We ran binary-encounter-Bethe (BEB) theory on Hartree-Fock orbitals with an ωB97M-V threshold on gaseous nacnac (name: the neutral radical of the N,N'-dimethyl-2,4-pentanediiminato ligand) (remark: not checked against measurements) and found that its rate coefficient for ionization by electron impact (Maxwell–Boltzmann distribution, k_BT_e = 2 eV) is 5e-16 m³/s, its rate coefficient for ionization by electron impact (Maxwell–Boltzmann distribution, k_BT_e = 3 eV) is 3.6e-15 m³/s, its rate coefficient for ionization by electron impact (Maxwell–Boltzmann distribution, k_BT_e = 5 eV) is 2.4e-14 m³/s and its rate coefficient for ionization by electron impact (Maxwell–Boltzmann distribution, k_BT_e = 10 eV) is 1.3e-13 m³/s.

We ran LAK ΔSCF on r²SCAN geometries on an In atom (neighbours O at 2.09, 2.13, 2.17, 2.17 and 2.22 Å; nearest metal In at 3.23 Å; 2.77 Å from the defect) at an O vacancy (charge +2; the missing O was bonded to 3 In; nearest metals In at 2.3 Å, In at 2.4 Å, In at 2.5 Å, In at 2.8 Å and Ga at 3.7 Å) in amorphous indium gallium oxide with an atomic In:Ga ratio of 3:1 (remark: not checked against measurements; a learned potential made the glass; without the cell's charged background, about 0.2 eV higher per unit of positive charge) and found that its In 3d chemical shift in binding energy, referenced to the average of all In sites in the defect-free film is 0.43 eV.

We ran PBE0-D3(BJ)//ωB97X-D3(BJ) on the reaction YOCl(g) → YO(g) + Cl(g) (remark: not checked against measurements) and found that its bond dissociation energy D_0 is 4.65 eV.

We ran RPBE//r²SCAN+rVV10 on the etch step *ZrF5 + *O + HF(g) + HF(g) → *ZrF5-F + *O-H + HF(g) (HF splitting its H-F bond over ZrF5 and O, with a second HF as the proton's relay) on fluorinated monoclinic ZrO2(-111), with 18.0 F per nm² (1.33 nm² supercell) (remark: not checked against measurements; other bonds change too; the product isn't quite the equation's; the surface is metastable, as it has a lower form) and found that its reaction energy from separated reactants to separated products is 0.83 eV, its energy of the adsorbed products relative to the separated reactants is 0.83 eV and its E_des of the gaseous product is 0.00 eV.

When the reaction Hf(MeCp)2Me(OMe) → C14H19HfO* + H* (by C-H scission; Hf(MeCp)2Me(OMe) = methoxo(methyl)bis(methylcyclopentadienyl)hafnium) at a full inhibitor layer of ethanol (bound by EtOH → C2H5O* + ½ H2; 5.7 per nm²), less one molecule per cell, on bare Ru(0001) (1.57 nm² cell) is calculated with rev-vdW-DF2//r²SCAN+rVV10 (remark: not checked against measurements; the inhibitors move aside, over an unknown barrier), the reaction energy before product desorption, relative to the separated reactants is -0.05 eV.

We ran PBEsol on HSE06 geometries on the Vac_O–Vac_O pair in ferroelectric orthorhombic hafnium oxide (charge +1, spin 1/2, on the O site with 3 Hf at a mean 2.10 Å and the O site with 4 Hf at a mean 2.18 Å, about C1 symmetry, nucleus: Hf with 6 O at 2.03 to 2.20 Å, 5.12 Å from the atom with the most spin) (remark: hardly checked against measurements for such a metal; the electron may be partly the host's own; the orbital term is left out, and may be large; the isotropic part lacks core polarization) and found that its Hf-177 isotropic HFCC is 14.7 MHz and its axial hyperfine constant b of hafnium-177 with A∥ = a + 2b is 1.21 MHz.

We ran r²SCAN on HSE06 geometries on Ga_As in cubic gallium arsenide (charge -1, spin 1/2, about C3v symmetry, nucleus: As with 4 Ga at 2.45 Å, 7.96 Å from the atom with the most spin, mean of 3 alike) (remark: rough, as it's sensitive to the k-mesh) and found that its arsenic-75 quadrupolar coupling constant C_Q is -6.23 MHz.

We ran DD-PBE0 on HSE06 geometries on the H_i–H_i pair in h-boron nitride [No. 194] (at the measured lattice, charge +1, spin 1/2, about Cs symmetry, nucleus: B with 1 H at 1.34 Å and 3 N at 1.46 to 1.56 Å, 1.34 Å from the atom with the most spin) (remark: this charge is never the stable one) and found that its isotropic ¹¹B hyperfine coupling constant is -11.1 MHz, its dipolar hyperfine coupling T of ¹¹B (A∥ = a_iso + 2T) is 11.9 MHz, its ¹¹B quadrupolar coupling constant C_Q is -1.51 MHz and its N↑ − N↓ in the atom's Voronoi cell is 0.048 electrons.

We ran RPBE at r²SCAN's lattice on B_Si in beta-silicon nitride (charge 0, Cs symmetry, local vibrational mode: the 2nd highest of 2, in a phonon gap) (remark: its lab check passed, but had no case like this) and found that its ω_harm (84-site cell, 1 k-point) is 818 cm^-1.

When an F atom (bonded to W; one of 3 alike) of intact adsorbed WF6 on amorphous Al2O3 with 7.2 F per nm² (coverage 0.90 per nm²) is calculated with r²SCAN ΔSCF on r²SCAN+rVV10 geometries (remark: not checked against measurements; one small patch, and a learned potential made the glass; the surface is metastable, as it has a lower form; a bond of the surface opens; less sure, as electrons probably drifted into a level that the hole pulls down), the F 1s core-electron binding energy shift (ΔCEBE) relative to F bound to W in an isolated WF6 molecule is -0.99 eV and the F 1s core-level shift minus its initial-state part, relative to F bonded to W in gas-phase WF6 is -1.06 eV.

When a freestanding 3.02 nm thick membrane with (0001) surface orientation, made of hexagonal molybdenum phosphide [No. 187] (19 atomic layers, symmetric Mo termination) is calculated with RPBE on rescaled r²SCAN geometries (remark: this method missed its lab check on elements' work functions), the workfunction ϕ is 3.92 eV.

When a Cl atom (bonded to Si, and to Cu of the surface) of intact adsorbed SiMe3Cl on clean Cu(111) surface (surface concentration Γ = 1.14 nm⁻²) is calculated with RPBE ΔSCF on r²SCAN+rVV10 geometries (remark: not checked against measurements; the hole is probably overscreened in this small cell), the core-level Cl 2p3/2 binding-energy shift (relative to Cl bonded to Si in gaseous SiMe3Cl, after adding the adsorbate-free surface's work function) is -0.95 eV.

We ran r²SCAN+rVV10 on the reaction O-H* + GaEt3 → O-GaEt2* + C2H6 (first ligand exchange) on hydroxylated bixbyite In2O3(111), with 3.4 bridging OH per nm² (1.78 nm² cell) (remark: not checked against measurements) and found that its precursor-state adsorption energy before reaction (negative = bound) is -1.63 eV, its reaction energy from separated reactants to separated products is -2.17 eV, its reaction energy for the lowest-energy site found, between separated reactants and separated products is -2.28 eV, its reaction energy ΔE, separated reactants → adsorbed products (before desorption) is -2.49 eV and its energy required to desorb the gaseous product is 0.32 eV.

We ran PBE0-D3(BJ)//ωB97X-D3(BJ) on MoI4 + SiH2Cl2 → MoClI3 + SiH2ClI (gas-phase ligand exchange) (remark: not checked against measurements) and found that its Δ‡H at 298 K (triplet PES, referenced to separated reactants) is 70.3 kJ/mol.

When B on Si's site next to S on Si's site in diamond cubic Si [Fd-3m] (charge +1, atom: Si with 1 S at 2.33 Å and 3 Si at 2.35 to 2.37 Å, 2.3 Å from the defect) is calculated with HSE06 ΔSCF on r²SCAN geometries (remark: such values missed their lab check; one k-point can split like atoms by about 0.3 eV; the frozen core may make Si's shifts 10 to 20% too large), the Si 2p core-level binding energy shift from the defect-free crystal is 1.29 eV.

We ran ωB97M-V//ωB97X-D3(BJ) on the gas-phase dissociation CrO2F⁻ → CrOF + O⁻ (remark: not checked against measurements; unsure, as CCSD(T) disagrees; the double hybrid and the other functionals disagree) and found that its ΔE of dissociation at 0 K is 6.06 eV.

When the reaction B-N + NH3 → B-NH2 + H-N of one molecule with one B-N bond in amorphous SiBCN with 8% H (modelled as Si28B24N54C8H10) (at one 1.44 Å bond picked as typical, with the attacked B bonded to 2 N and 1 C, and the leaving N to 2 B and 1 Si at angles of 98° and 129° to the bond) is calculated with transition-state theory on r²SCAN+rVV10 (remark: not checked against measurements; the glass is a bond-switching model; the attacked bond doesn't fully break; no tunnelling or back reaction), the log10 of the frequency factor in s⁻¹ at 25 °C, zero-point term included is 15.1, the log10 of the frequency factor in s⁻¹ at 400 °C, zero-point term included is 14.1 and the log10 of the frequency factor in s⁻¹ at 900 °C, zero-point term included is 13.9.

When the gas-phase reaction SnH3(NiPr2) → SnH3(NHiPr) + propene is calculated with transition-state theory on PBE0-D3(BJ) (remark: not checked against measurements), the common logarithm of the unimolecular rate coefficient in the high-pressure limit (s⁻¹), 200 °C is -14.2, the common logarithm of the unimolecular rate coefficient in the high-pressure limit (s⁻¹), 300 °C is -9.4 and the common logarithm of the unimolecular rate coefficient in the high-pressure limit (s⁻¹), 400 °C is -5.9.

We ran optB88-vdW//rev-vdW-DF2 on CH3CH(CH3)NCHCHNC(CH2)CH3 adsorbed on Al/Ni-terminated NiAl(110) (remark: the same calculation in rev-vdW-DF2 missed its lab check) and found that its adsorption energy (negative values indicate binding) is -2.44 eV and its formation energy E_f with respect to gaseous CH4, NH3 and H2 is 7.04 eV.

When the reaction In(acac)3* → In vacancy + In(acac)3(g) at a top In atom (originally bonded to 6 F) on InF3(01-12) (surface unit cell of 1.17 nm²) is calculated with ωB97M-V//r²SCAN+rVV10 (remark: not checked against measurements; a state may be metastable; crowded by its periodic images), the energy to desorb the etch product is 2.82 eV.

When the reaction Mo(HN(CH3)2)(N(CH3)2)N* → Mo(N(CH3)2)N* + HN(CH3)2* on Mo/N-terminated β-Mo2N(001) is calculated with rev-vdW-DF2 (remark: this method puts whole depositions too far uphill), the reaction energy for separately adsorbed reactants and products is -0.12 eV.

We ran RPBE//rev-vdW-DF2 on the reaction Ir(EtCp)(chd)(g) + 3/2 HCHO(g) → Ir(s) + C6H6(g) + 7/2 C2H4(g) + 3/2 CO(g) (chd: 1,3-cyclohexadiene) (remark: this method missed its lab check, putting depositions too far uphill) and found that its ΔE_elec of reaction is 0.14 eV, its Δ_rG at 200 °C, p_i = 1 bar for every gas is -2.86 eV, its Δ_rG at 300 °C, p_i = 1 bar for every gas is -3.43 eV and its Δ_rG at 400 °C, p_i = 1 bar for every gas is -4.00 eV.

We ran r2SCAN on hexagonal SrCu [No. 194] (structure optimized with r2SCAN) (remark: without dispersion, so weakly bound layers or chains may lie too far apart) and found that its ρ₀λ product along a (constant mean free path approximation) is 19.9 ×10⁻¹⁶ Ω m², its (ρ₀λ)_c, constant mean free path is 19.6 ×10⁻¹⁶ Ω m² and its resistivity times electron mean free path (same λ for all states, from the directional mean of the conductivity) is 19.8 ×10⁻¹⁶ Ω m².

We ran r²SCAN ΔSCF on r²SCAN+rVV10 geometries on a surface Ni atom (bonded to 4 Si, and to 2 C of the adsorbate; 0.2 Å above the adsorbate-free surface's top heavy atom) beside intact adsorbed acetylacetone (enol) on bare NiSi(010), in the setting Pnma, whose b is the shortest axis (coverage 0.89 per nm²) (remark: its lab check passed, but had no case like this; the thin slab distorts; the surface is metastable, as it has a lower form; its calibration, in a metal, may not carry over) and found that its Ni 2p3/2 core-level binding energy relative to E_F (calibrated against one experimental peak) is 853.03 eV.